Simulation summary

tetragonal Co9CrV2 [P4/mmm, No. 123] by DFT-PBEsol → elastic constant C33 445.5 GPa, elastic constant C44 222.3 GPa, Poisson's ratio (Hill) 0.245, longitudinal sound velocity v_l (polycrystalline) 7.506 km s⁻¹, transverse wave speed c_T in a polycrystalline solid 4.363 km s⁻¹, Debye temperature from elastic wave velocities 662.0 K
trigonal NiCo2Mo3Si3 [P3m1, No. 156] by DFT-PBEsol → elastic constant C33 304.3 GPa, elastic constant C44 35.58 GPa, Poisson's ratio (Hill) 0.425, longitudinal sound velocity v_l (polycrystalline) 5.865 km s⁻¹, transverse wave speed c_T in a polycrystalline solid 2.116 km s⁻¹, Debye temperature from elastic wave velocities 297.0 K
trigonal AgCsGeF6 [P312, No. 149] by DFT-PBEsol → elastic constant C33 24.52 GPa, elastic constant C44 10.28 GPa, Poisson's ratio (Hill) 0.381, longitudinal sound velocity v_l (polycrystalline) 2.887 km s⁻¹, transverse wave speed c_T in a polycrystalline solid 1.268 km s⁻¹, Debye temperature from elastic wave velocities 157.8 K
hexagonal Ni3V4 [P6/mmm, No. 191] by DFT-PBEsol → elastic constant C33 422.8 GPa, elastic constant C44 109.5 GPa, Poisson's ratio (Hill) 0.252, longitudinal sound velocity v_l (polycrystalline) 7.298 km s⁻¹, transverse wave speed c_T in a polycrystalline solid 4.205 km s⁻¹, Debye temperature from elastic wave velocities 611.5 K
tetragonal Ga2Ir2La [P4/nmm, No. 129] by DFT-HSE06 → elastic constant C33 209.5 GPa, elastic constant C44 38.52 GPa, Poisson's ratio (Hill) 0.362, longitudinal sound velocity v_l (polycrystalline) 4.181 km s⁻¹, transverse wave speed c_T in a polycrystalline solid 1.945 km s⁻¹, Debye temperature from elastic wave velocities 244.9 K
tetragonal IrPtBaSi2 [I-4m2, No. 119] by DFT-PBEsol → elastic constant C33 65.41 GPa, elastic constant C44 51.89 GPa, Poisson's ratio (Hill) 0.226, longitudinal sound velocity v_l (polycrystalline) 3.932 km s⁻¹, transverse wave speed c_T in a polycrystalline solid 2.339 km s⁻¹, Debye temperature from elastic wave velocities 282.8 K
trigonal Al10WNb [P312, No. 149] by DFT-HSE06 → elastic constant C33 272.6 GPa, elastic constant C44 103.9 GPa, Poisson's ratio (Hill) 0.192, longitudinal sound velocity v_l (polycrystalline) 7.273 km s⁻¹, transverse wave speed c_T in a polycrystalline solid 4.490 km s⁻¹, Debye temperature from elastic wave velocities 590.1 K
trigonal Al3Co2 [P-3m1, No. 164] by DFT-PBEsol → elastic constant C33 310.9 GPa, elastic constant C44 81.43 GPa, Poisson's ratio (Hill) 0.263, longitudinal sound velocity v_l (polycrystalline) 7.274 km s⁻¹, transverse wave speed c_T in a polycrystalline solid 4.124 km s⁻¹, Debye temperature from elastic wave velocities 576.1 K
MgCdO2 [P4/mmm] by vdW-DF2 → elastic constant C33 188.7 GPa, elastic constant C44 71.95 GPa, Poisson's ratio (Hill) 0.289, longitudinal sound velocity v_l (polycrystalline) 6.094 km s⁻¹, transverse wave speed c_T in a polycrystalline solid 3.318 km s⁻¹, Debye temperature from elastic wave velocities 473.8 K
trigonal ordered Ga0.875Al0.125Se [P3m1, No. 156] by rVV10 → elastic constant C33 38.49 GPa, elastic constant C44 8.39 GPa, Poisson's ratio (Hill) 0.265, directionally averaged hole effective mass (harmonic mean) 0.147 m_0
tetragonal Zr5Se4 [I4/m, No. 87] by DFT-r2SCAN → elastic constant C33 149.9 GPa, elastic constant C44 53.26 GPa, Poisson's ratio (Hill) 0.319, longitudinal sound velocity v_l (polycrystalline) 4.500 km s⁻¹, transverse wave speed c_T in a polycrystalline solid 2.321 km s⁻¹, Debye temperature from elastic wave velocities 275.1 K
rhombohedral Pb3MgS4 [R-3m, No. 166] by DFT-r2SCAN → elastic constant C33 102.2 GPa, elastic constant C44 44.32 GPa, Poisson's ratio (Hill) 0.285, longitudinal sound velocity v_l (polycrystalline) 3.971 km s⁻¹, transverse wave speed c_T in a polycrystalline solid 2.178 km s⁻¹, Debye temperature from elastic wave velocities 249.4 K
rhombohedral Al3Fe3Si [R-3m, No. 166] by DFT-r2SCAN → elastic constant C33 334.6 GPa, elastic constant C44 115.2 GPa, Poisson's ratio (Hill) 0.228, longitudinal sound velocity v_l (polycrystalline) 8.037 km s⁻¹, transverse wave speed c_T in a polycrystalline solid 4.772 km s⁻¹, Debye temperature from elastic wave velocities 679.5 K
Sc5Sb4Te [I4/m] by DFT-PBEsol → elastic constant C33 173.9 GPa, elastic constant C44 26.21 GPa, Poisson's ratio (Hill) 0.263, longitudinal sound velocity v_l (polycrystalline) 4.707 km s⁻¹, transverse wave speed c_T in a polycrystalline solid 2.671 km s⁻¹, Debye temperature from elastic wave velocities 304.7 K
rhombohedral NiTi3Te6 [R-3, No. 148] by DFT-PBEsol → elastic constant C33 109.7 GPa, elastic constant C44 47.99 GPa, Poisson's ratio (Hill) 0.245, longitudinal sound velocity v_l (polycrystalline) 4.045 km s⁻¹, transverse wave speed c_T in a polycrystalline solid 2.351 km s⁻¹, Debye temperature from elastic wave velocities 274.4 K
rhombohedral Zr4C3P [R-3m, No. 166] by DFT-r2SCAN → elastic constant C33 376.2 GPa, elastic constant C44 160.8 GPa, Poisson's ratio (Hill) 0.206, longitudinal sound velocity v_l (polycrystalline) 7.973 km s⁻¹, transverse wave speed c_T in a polycrystalline solid 4.850 km s⁻¹, Debye temperature from elastic wave velocities 656.2 K
rhombohedral ZnCu2AgSc4 [R-3m, No. 166] by DFT-PBEsol → elastic constant C33 160.7 GPa, elastic constant C44 34.64 GPa, Poisson's ratio (Hill) 0.315, longitudinal sound velocity v_l (polycrystalline) 5.062 km s⁻¹, transverse wave speed c_T in a polycrystalline solid 2.628 km s⁻¹, Debye temperature from elastic wave velocities 336.5 K
trigonal ScAgS2 [P3m1, No. 156] by DFT-HSE06 → elastic constant C33 119.9 GPa, elastic constant C44 13.91 GPa, Poisson's ratio (Hill) 0.351, longitudinal sound velocity v_l (polycrystalline) 4.882 km s⁻¹, transverse wave speed c_T in a polycrystalline solid 2.340 km s⁻¹, Debye temperature from elastic wave velocities 283.8 K
hexagonal Pd2Ir7 [P-62m, No. 189], using the Ni7Pd2 cell parameters by DFT-PBEsol → elastic constant C33 1389 GPa, elastic constant C44 165.1 GPa, Poisson's ratio (Hill) 0.372, longitudinal sound velocity v_l (polycrystalline) 6.848 km s⁻¹, transverse wave speed c_T in a polycrystalline solid 3.095 km s⁻¹, Debye temperature from elastic wave velocities 458.7 K
CH4N2Se [P4/nmm] by r2SCAN+D3(BJ) → elastic constant C33 59.06 GPa, elastic constant C44 7.35 GPa, Poisson's ratio (Hill) 0.317
CdAl2O4 [P-42m] by DFT-r2SCAN → elastic constant C33 183.2 GPa, elastic constant C44 31.72 GPa, Poisson's ratio (Hill) 0.345
tetragonal Ga2Pd5Mg [I4/mmm, No. 139] by DFT-r2SCAN → elastic constant C33 175.2 GPa, elastic constant C44 75.08 GPa, Poisson's ratio (Hill) 0.346, longitudinal sound velocity v_l (polycrystalline) 4.693 km s⁻¹, transverse wave speed c_T in a polycrystalline solid 2.274 km s⁻¹, Debye temperature from elastic wave velocities 309.6 K
trigonal Cu3YP2 [P-3m1, No. 164] by DFT-r2SCAN → elastic constant C33 169.3 GPa, elastic constant C44 32.94 GPa, Poisson's ratio (Hill) 0.391, longitudinal sound velocity v_l (polycrystalline) 5.029 km s⁻¹, transverse wave speed c_T in a polycrystalline solid 2.127 km s⁻¹, Debye temperature from elastic wave velocities 291.1 K
hexagonal GaRbAsH [P6_3mc, No. 186] by DFT-PBEsol → elastic constant C33 47.47 GPa, elastic constant C44 22.37 GPa, Poisson's ratio (Hill) 0.232, longitudinal sound velocity v_l (polycrystalline) 3.951 km s⁻¹, transverse wave speed c_T in a polycrystalline solid 2.333 km s⁻¹, Debye temperature from elastic wave velocities 271.3 K
Hf2Co [I4/mcm] by DFT-r2SCAN → elastic constant C33 237.8 GPa, elastic constant C44 38.12 GPa, Poisson's ratio (Hill) 0.382
rhombohedral Ga2Mg3O6 [R3m, No. 160] by DFT-PBEsol → elastic constant C33 244.8 GPa, elastic constant C44 49.15 GPa, Poisson's ratio (Hill) 0.358, longitudinal sound velocity v_l (polycrystalline) 7.148 km s⁻¹, transverse wave speed c_T in a polycrystalline solid 3.366 km s⁻¹, Debye temperature from elastic wave velocities 505.2 K
trigonal Al2WNb3C2 [P3m1, No. 156] by DFT-PBEsol → elastic constant C33 313.3 GPa, elastic constant C44 154.7 GPa, Poisson's ratio (Hill) 0.233, longitudinal sound velocity v_l (polycrystalline) 6.693 km s⁻¹, transverse wave speed c_T in a polycrystalline solid 3.951 km s⁻¹, Debye temperature from elastic wave velocities 540.8 K
NiIr7 [I4/mmm], on the lattice of NiCu7 by DFT-r2SCAN → elastic constant C33 1234 GPa, elastic constant C44 501.8 GPa, Poisson's ratio (Hill) 0.308, longitudinal sound velocity v_l (polycrystalline) 7.348 km s⁻¹, transverse wave speed c_T in a polycrystalline solid 3.869 km s⁻¹, Debye temperature from elastic wave velocities 574.3 K
tetragonal dialuminum trisulfide (Al2S3) [I4_1md, No. 109], using the Al2Se3 cell parameters by DFT-HSE06 → elastic constant C33 45.72 GPa, elastic constant C44 19.62 GPa, Poisson's ratio (Hill) 0.144, longitudinal sound velocity v_l (polycrystalline) 5.211 km s⁻¹, transverse wave speed c_T in a polycrystalline solid 3.361 km s⁻¹, Debye temperature from elastic wave velocities 362.3 K
hexagonal Ga6Ba5 [P-6m2, No. 187] by DFT-PBEsol → elastic constant C33 62.19 GPa, elastic constant C44 14.85 GPa, Poisson's ratio (Hill) 0.244, longitudinal sound velocity v_l (polycrystalline) 3.170 km s⁻¹, transverse wave speed c_T in a polycrystalline solid 1.844 km s⁻¹, Debye temperature from elastic wave velocities 197.8 K
trigonal GaCrMoC [P-3m1, No. 164] by DFT-PBEsol → elastic constant C33 344.7 GPa, elastic constant C44 138.3 GPa, Poisson's ratio (Hill) 0.271, longitudinal sound velocity v_l (polycrystalline) 6.497 km s⁻¹, transverse wave speed c_T in a polycrystalline solid 3.640 km s⁻¹, Debye temperature from elastic wave velocities 528.7 K
tetragonal cobalt monoboride (CoB) [I4_1/amd, No. 141] by DFT-r2SCAN → elastic constant C33 588.8 GPa, elastic constant C44 175.8 GPa, Poisson's ratio (Hill) 0.288, longitudinal sound velocity v_l (polycrystalline) 8.319 km s⁻¹, transverse wave speed c_T in a polycrystalline solid 4.539 km s⁻¹, Debye temperature from elastic wave velocities 765.2 K; vs measured: CoB (Pnma): Debye temperature = 696 K (calorimetric, low-temperature specific heat)